DFT results

HSE06 with spin-orbit coupling where it matters, at 300 K gives DyWB4 (space group Pbam) (remark: without spin-orbit coupling) a density-of-states mass of the holes in HSE06 of 1.12 mₑ.